Simulation summary

At the rev-vdW-DF2 level, the BN monolayer supported on a polar α-In2Se3-like Al2Se3 monolayer (√7×√7 on √3×√3 cells, rotated by 11°, the polar layer strained to fit, the polar layer's dipole towards BN, which lies on its fourfold side) (remark: not checked against measurements) shows a valence-band maximum (VBM) vs. vacuum above the slab of -4.938 eV and an energy of the conduction band bottom with the top-side vacuum level set to zero of -3.325 eV.

According to optB86b-vdW, a 5-layer stack of WS2 in AbA BcB CaC AcA BaB stacking (stacking listed bottom to top, anions in uppercase) (remark: not checked against measurements) has a valence-band maximum (VBM) vs. vacuum above the slab of -5.294 eV and an energy of the conduction band bottom with the top-side vacuum level set to zero of -4.194 eV.

At the HSE06 on r2SCAN+rVV10 geometries level, the PtSe2 monolayer supported on a polar α-In2Se3-like Ga2Se3 monolayer (commensurate 1×1 on 1×1 cell with the polar layer strained, its dipole moment away from PtSe2, contact on its octahedrally coordinated side) (remark: not checked against measurements) shows a VB edge position at Γ relative to E_vac on the upper side of -6.109 eV, a fraction of the VBM probability density in layer 1 from the bottom of 0.00 %, a fraction of the VBM probability density in layer 2 from the bottom of 100 %, a conduction band minimum at M relative to the top vacuum level of -4.731 eV, a proportion of the conduction-band-edge state localised in layer 1 from the bottom of 95 % and a proportion of the conduction-band-edge state localised in layer 2 from the bottom of 5 %.

According to LDA, monolayer WSe2 capped with one layer of H-WSTe (inner S, central W, outer Te) in the AbA CbC arrangement (site letters run upward, cations lowercase and anions uppercase, layers constrained to equal in-plane lattice constants) (remark: not checked against measurements) has a valence-band maximum (VBM) vs. vacuum above the slab of -3.838 eV and an energy of the conduction band bottom with the top-side vacuum level set to zero of -3.305 eV.

At the optB86b-vdW level, monolayer ZrS2 on a polar monolayer of α-In2Se3-type Ga2Se3 (1×1 on 1×1 cells, the polar layer strained to fit, the polar layer's dipole away from ZrS2, which lies on its sixfold side) (remark: not checked against measurements) shows a valence-band maximum (VBM) vs. vacuum above the slab of -5.860 eV and an energy of the conduction band bottom with the top-side vacuum level set to zero of -5.491 eV.

At the rev-vdW-DF2 with spin-orbit coupling level, a 3-layer stack of GaSe in AbbA CaaC AbbA stacking (stacking listed bottom to top, anions in uppercase) (remark: not checked against measurements) shows a valence band edge vs. the vacuum level above the top surface (at 0.11 of the way along Γ→K) of -5.500 eV, a fraction of the VBM probability density in layer 1 from the bottom of 26 %, a fraction of the VBM probability density in layer 2 from the bottom of 48 %, a fraction of the VBM probability density in layer 3 from the bottom of 26 %, a zone-center conduction-band minimum (CBM) measured from the upper-surface vacuum level of -4.366 eV and a proportion of the conduction-band-edge state localised in layer 1 from the bottom of 31 %.

At the optB86b-vdW level, monolayer H-MoTe2 on a polar monolayer of CuInP2S6 (√3×√3 on 1×1 cells, rotated by 30°, the polar layer strained to fit, the polar layer's dipole away from H-MoTe2, which lies on its side without the Cu) (remark: not checked against measurements) shows a valence-band maximum (VBM) vs. vacuum above the slab of -5.047 eV and an energy of the conduction band bottom with the top-side vacuum level set to zero of -4.622 eV.

According to r2SCAN+rVV10, parallel bilayer SnS2 with AbC BcA stacking (stacking listed bottom to top, anions in uppercase) (remark: not checked against measurements) has a top of the valence band at 0.32 of the distance from Γ to M referred to the vacuum level above of -7.091 eV, a fraction of the VBM probability density in layer 1 from the bottom of 50 %, a fraction of the VBM probability density in layer 2 from the bottom of 50 %, a conduction band minimum at M relative to the top vacuum level of -5.355 eV, a proportion of the conduction-band-edge state localised in layer 1 from the bottom of 50 % and a proportion of the conduction-band-edge state localised in layer 2 from the bottom of 50 %.

At the optB86b-vdW level, a rhombohedral-stacked MoSe2 bilayer in the AbA BcB configuration (stacking listed bottom to top, anions in uppercase) (remark: not checked against measurements) shows a valence-band maximum (VBM) vs. vacuum above the slab of -5.344 eV and an energy of the conduction band bottom with the top-side vacuum level set to zero of -4.138 eV.

At the r2SCAN level, ML GeS (structure type: SnS) (with -2% strain applied along zigzag at constant armchair lattice parameter, initialized polar and then relaxed) (remark: not checked against measurements) shows a valence-band maximum (VBM) vs. vacuum above the slab of -5.358 eV and an energy of the conduction band bottom with the top-side vacuum level set to zero of -3.406 eV.

According to rev-vdW-DF2 with spin-orbit coupling, a parallel bilayer of H-MoTe2 in AbA BcB stacking (under a vertical pressure of 0.5 GPa, sites lettered from the bottom, anions in capitals) (remark: not checked against measurements) has a VB edge position at K relative to E_vac on the upper side of -4.959 eV, a fraction of the VBM probability density in layer 1 from the bottom of 2 %, a fraction of the VBM probability density in layer 2 from the bottom of 98 %, an EC − E_vac,top at 0.60 of the Γ→K path of -4.063 eV, a proportion of the conduction-band-edge state localised in layer 1 from the bottom of 61 % and a proportion of the conduction-band-edge state localised in layer 2 from the bottom of 39 %.

According to optB86b-vdW, a parallel bilayer of GaSe-type AlS on H-MoTe2 in AbA BccB stacking (site letters run upward, cations lowercase and anions uppercase, layers constrained to equal in-plane lattice constants) (remark: not checked against measurements) has a valence-band maximum (VBM) vs. vacuum above the slab of -5.013 eV and an energy of the conduction band bottom with the top-side vacuum level set to zero of -4.304 eV.

According to optB86b-vdW, antiparallel bilayer PtS2 with AbC AcB stacking (vertical pressure Pz = 4 GPa, site labels in bottom-up order, uppercase anions) (remark: not checked against measurements) has a valence-band maximum (VBM) vs. vacuum above the slab of -5.704 eV and an energy of the conduction band bottom with the top-side vacuum level set to zero of -4.831 eV.

According to optB86b-vdW, a bilayer of WSSe (S-W-Se from the bottom) in AbA BcB stacking (stacking listed bottom to top, anions in uppercase) (remark: not checked against measurements) has a valence-band maximum (VBM) vs. vacuum above the slab of -4.570 eV and an energy of the conduction band bottom with the top-side vacuum level set to zero of -3.476 eV.

At the rev-vdW-DF2 with spin-orbit coupling level, a bilayer van der Waals heterostructure of PtSe2 on HfS2 in the antiparallel AbC AcB configuration (site letters run upward, cations lowercase and anions uppercase, layers constrained to equal in-plane lattice constants) (remark: not checked against measurements) shows a VB edge position at Γ relative to E_vac on the upper side of -5.560 eV, a fraction of the VBM probability density in layer 1 from the bottom of 0.00 %, a fraction of the VBM probability density in layer 2 from the bottom of 100 %, a conduction band minimum at M relative to the top vacuum level of -5.311 eV, a proportion of the conduction-band-edge state localised in layer 1 from the bottom of 99 % and a proportion of the conduction-band-edge state localised in layer 2 from the bottom of 1 %.

According to rev-vdW-DF2, a bilayer of GaSe-type In2SSe (Se-In-In-S from the bottom) on InSe in AbbA CaaC stacking (site letters run upward, cations lowercase and anions uppercase, layers constrained to equal in-plane lattice constants) (remark: not checked against measurements) has a valence-band maximum (VBM) vs. vacuum above the slab of -6.113 eV and an energy of the conduction band bottom with the top-side vacuum level set to zero of -5.110 eV.

According to HSE06 on r2SCAN+rVV10 geometries, a bilayer van der Waals heterostructure of HfS2 on GaS in the antiparallel AbbA BaC configuration (site letters run upward, cations lowercase and anions uppercase, layers constrained to equal in-plane lattice constants) (remark: not checked against measurements) has a valence band edge vs. the vacuum level above the top surface (at 0.20 of the way along Γ→K) of -6.656 eV, a fraction of the VBM probability density in layer 1 from the bottom of 89 %, a fraction of the VBM probability density in layer 2 from the bottom of 11 %, a conduction band minimum at M relative to the top vacuum level of -4.974 eV, a proportion of the conduction-band-edge state localised in layer 1 from the bottom of 0.00 % and a proportion of the conduction-band-edge state localised in layer 2 from the bottom of 100 %.

According to r2SCAN+rVV10, 4-layer WSe2 with AbA BcB CaC AcA stacking (stacking listed bottom to top, anions in uppercase) (remark: not checked against measurements) has a VB edge position at Γ relative to E_vac on the upper side of -5.108 eV, a fraction of the VBM probability density in layer 1 from the bottom of 5 %, a fraction of the VBM probability density in layer 2 from the bottom of 32 %, a fraction of the VBM probability density in layer 3 from the bottom of 48 %, a fraction of the VBM probability density in layer 4 from the bottom of 15 % and an EC − E_vac,top at 0.53 of the Γ→K path of -3.832 eV.

According to LDA, a 3-layer stack of InSe in AbbA BaaB AbbA stacking (stacking listed bottom to top, anions in uppercase) (remark: not checked against measurements) has a valence-band maximum (VBM) vs. vacuum above the slab of -5.672 eV and an energy of the conduction band bottom with the top-side vacuum level set to zero of -4.815 eV.

According to rev-vdW-DF2, a stack of WS2, MoS2 and WS2 (bottom to top) in AbA BaB AbA stacking (sites lettered from the bottom, anions in capitals, strained to a common lattice) (remark: not checked against measurements) has a valence-band maximum (VBM) vs. vacuum above the slab of -5.526 eV and an energy of the conduction band bottom with the top-side vacuum level set to zero of -4.407 eV.

According to optB86b-vdW, antiparallel bilayer HfS2 with AbC AcB stacking (ε_biaxial = +2%, registry given bottom first, anions in caps) (remark: not checked against measurements) has a valence-band maximum (VBM) vs. vacuum above the slab of -6.580 eV and an energy of the conduction band bottom with the top-side vacuum level set to zero of -5.229 eV.

According to r2SCAN+rVV10, an α-In2Se3-type monolayer of Ga2Se3 (at +4% biaxial strain, relaxed from a polar start, fourfold metal below and sixfold above) (remark: not checked against measurements; another form is lower than the polar one) has a top of the valence band at 0.38 of the distance from Γ to M referred to the vacuum level above of -6.627 eV and a zone-center conduction-band minimum (CBM) measured from the upper-surface vacuum level of -5.488 eV.

According to rev-vdW-DF2 with spin-orbit coupling, 1L CdBr2 on 1L InSe in parallel orientation with AbbA BcA registry (site letters run upward, cations lowercase and anions uppercase, layers constrained to equal in-plane lattice constants) (remark: not checked against measurements) has a valence band edge vs. the vacuum level above the top surface (at 0.25 of the way along Γ→K) of -6.061 eV, a fraction of the VBM probability density in layer 1 from the bottom of 94 %, a fraction of the VBM probability density in layer 2 from the bottom of 6 %, a zone-center conduction-band minimum (CBM) measured from the upper-surface vacuum level of -4.660 eV, a proportion of the conduction-band-edge state localised in layer 1 from the bottom of 73 % and a proportion of the conduction-band-edge state localised in layer 2 from the bottom of 27 %.

At the PBEsol level, ML GeSe (structure type: SnS) (ε_biaxial = -4%, optimised from a polar initial guess) (remark: not checked against measurements) shows a valence-band maximum (VBM) vs. vacuum above the slab of -3.555 eV and an energy of the conduction band bottom with the top-side vacuum level set to zero of -3.365 eV.

According to LDA, antiparallel bilayer HfSe2 with AbC AcB stacking (vertical pressure Pz = 8 GPa, site labels in bottom-up order, uppercase anions) (remark: not checked against measurements) has a valence-band maximum (VBM) vs. vacuum above the slab of -5.469 eV and an energy of the conduction band bottom with the top-side vacuum level set to zero of -5.259 eV.

According to LDA, few-layer MoS2 (7 layers, AbA BcB CaC AbA BcB CaC AbA stacking order) (stacking listed bottom to top, anions in uppercase) (remark: not checked against measurements) has a valence-band maximum (VBM) vs. vacuum above the slab of -5.534 eV and an energy of the conduction band bottom with the top-side vacuum level set to zero of -4.971 eV.

At the optB86b-vdW level, 1L-AlS (GaSe type) on polar 1L α-In2Se3 (2×2 on √3×√3 cells, rotated by 30°, the polar layer strained to fit, the polar layer's dipole away from GaSe-type AlS, which lies on its sixfold side) (remark: not checked against measurements) shows a valence-band maximum (VBM) vs. vacuum above the slab of -6.227 eV and an energy of the conduction band bottom with the top-side vacuum level set to zero of -5.609 eV.

According to HSE06 on r2SCAN+rVV10 geometries, a bilayer of WSSe (Se-W-S from the bottom) on MoSSe (Se-Mo-S from the bottom) in AbA CaC stacking (sites lettered from the bottom, anions in capitals, strained to a common lattice) (remark: not checked against measurements) has a VB edge position at Γ relative to E_vac on the upper side of -6.123 eV, a fraction of the VBM probability density in layer 1 from the bottom of 15 %, a fraction of the VBM probability density in layer 2 from the bottom of 85 %, a K-point conduction-band minimum (CBM) measured from the upper-surface vacuum level of -5.027 eV, a proportion of the conduction-band-edge state localised in layer 1 from the bottom of 100 % and a proportion of the conduction-band-edge state localised in layer 2 from the bottom of 0.00 %.

According to optB86b-vdW, antiparallel bilayer ZrSe2 with AbC AcB stacking (ε_biaxial = +2%, registry given bottom first, anions in caps) (remark: not checked against measurements) has a valence-band maximum (VBM) vs. vacuum above the slab of -5.801 eV and an energy of the conduction band bottom with the top-side vacuum level set to zero of -5.244 eV.

According to rev-vdW-DF2, an antiparallel ZrS2/GaSe heterobilayer with AbbA CbA stacking (ZrS2 on top) (site letters run upward, cations lowercase and anions uppercase, layers constrained to equal in-plane lattice constants) (remark: not checked against measurements) has a valence-band maximum (VBM) vs. vacuum above the slab of -6.031 eV and an energy of the conduction band bottom with the top-side vacuum level set to zero of -5.432 eV.

At the rev-vdW-DF2 level, 1L-AlTe (GaSe type) on polar 1L α-In2Se3 (1×1 on 1×1 cells, the polar layer strained to fit, the polar layer's dipole away from GaSe-type AlTe, which lies on its sixfold side) (remark: not checked against measurements) shows a valence-band maximum (VBM) vs. vacuum above the slab of -5.390 eV and an energy of the conduction band bottom with the top-side vacuum level set to zero of -5.176 eV.

At the HSE06 on r2SCAN+rVV10 geometries level, ML SnTe (structure type: SnS) (ε_biaxial = +2%, optimised from a polar initial guess) (remark: not checked against measurements) shows a valence band maximum relative to the vacuum above (at 0.80 of the way from Γ to X) of -4.605 eV and a conduction band minimum relative to the vacuum above (at 0.80 of the way from Γ to X) of -3.329 eV.